DFT results

With GW (G0W0@HSE06), we obtain for KAg$_{3}$SnSe$_{4}$ [P$\bar{4}$3m] a computed E$_{g}$^dir of 2.493 eV. With r2SCANh+SOC, we obtain for Pb2HgSn2S5 [R-3m] a computed E$_{g}$^dir of 0.592 eV. Calculations on KMg$_{2}$Cd$_{2}$Sb$_{3}$ [R$\bar{3}$m] with HISS yield a computed E$_{g}$^dir of 1.115 eV and a directional harmonic mean hole mass ⟨1/m$_{h}$*⟩⁻¹ of 0.158 m0. Calculations on Mg2CdZnTe4 [Pmm2] (+1.12% shear strain between [010] and [100]) with evGW0@r2SCAN yield a computed E$_{g}$^dir of 2.816 eV. Calculations on Bi$_{2}$S$_{2}$Te [C2/m] (uniaxially strained by -0.75% along [100]) with rev-vdW-DF2 yield a computed E$_{g}$^dir of 0.922 eV. Calculations on CaSn$_{2}$Se$_{3}$ [P$\bar{3}$m1] with r2SCAN+SOC yield a computed E$_{g}$^dir of 0.480 eV. Calculations on HfZr$_{2}$S$_{2}$Se$_{4}$ [P3m1] (ε$_{biax}$ = +1.5% in the (0001) plane) with PBE0 yield a computed E$_{g}$^dir of 2.400 eV. Calculations on In$_{4}$AlGaP$_{2}$As$_{4}$ [Cm] (ε$_{biax}$ = +0.75% in the (001) plane) with PBE0 (remark: doubtful: the k-mesh, or the interpolation on it, may be too coarse) yield a computed E$_{g}$^dir of 1.423 eV. Calculations on Cs$_{2}$AuAs [Cmcm] (ε$_{biax}$ = +1.5% in the (001) plane) with LDA (remark: doubtful: it relaxed to a cell whose proportions differ from the given one's by over 8%) yield a computed E$_{g}$^dir of 0.801 eV. With GW (G0W0@PBEsol), we obtain for SrH$_{2}$GeO$_{2}$BrCl [Cm] a computed E$_{g}$^dir of 4.408 eV. With DD-r2SCANH, we obtain for Mg$_{2}$Zn$_{3}$S$_{4}$Se [Imm2] a computed E$_{g}$^dir of 4.133 eV. Calculations on BaS (barium sulphide) [P6$_{3}$/mmc] with HSE06 yield a computed E$_{g}$^dir of 3.185 eV. As measured, BaS (NaCl structure, Fm-3m) has a smallest direct gap of 3.94 eV (2 K, at X). With evGW@r2SCAN, we obtain for Li$_{2}$CdPbO$_{4}$ [I$\bar{4}$2m] a computed E$_{g}$^dir of 2.542 eV. Calculations on Cd4S2SeTe [P3m1] with revTPSS (remark: doubtful: the gap is so narrow that the bands may be crossed or inverted) yield a computed E$_{g}$^dir of 0.136 eV. With PBEsol+D3, we obtain for rock-salt MgSe [Fm-3m] (-1.5% uniaxial strain along [111]) a computed E$_{g}$^dir of 2.557 eV. Measurements on unstrained MgSe (zincblende, F-43m) find a band gap of 4.0 eV. With GW (G0W0@r2SCAN), we obtain for FeRu3Ga12 [Amm2] (+2.4% biaxial strain in the (001) plane) a computed E$_{g}$^dir of 0.603 eV. With HLE16, we obtain for Na$_{3}$HF$_{2}$ [Immm] (uniaxially strained by -0.8% along [001]) a computed E$_{g}$^dir of 7.224 eV. With HSE06, we obtain for SiGe3 [R3m] a computed E$_{g}$^dir of 1.136 eV. With PBE0-1/3, we obtain for zinc-blende ZnSe [F-43m] (+3% uniaxial strain along [001], other dimensions held) a computed E$_{g}$^dir of 3.499 eV. As measured, unstrained ZnSe (F-43m) has a band gap of 2.71 eV (298 K). Calculations on BaSr$_{3}$Te$_{4}$ [Cmmm] with r2SCAN yield a computed E$_{g}$^dir of 2.097 eV. With HSE03, we obtain for GaAlN2 [R-3m] (+1.6% uniaxial strain along [11-20]) a computed E$_{g}$^dir of 3.802 eV. With HSEsol, we obtain for wurtzite beryllium sulphide (at 1.5 gigapascals) a computed E$_{g}$^dir of 6.166 eV. With r2SCAN, we obtain for RbGe (rubidium germanide) [P$\bar{6}$2m] a computed E$_{g}$^dir of 1.282 eV. Calculations on NaLi$_{2}$P [R3m] with HSE06 yield a computed E$_{g}$^dir of 1.226 eV.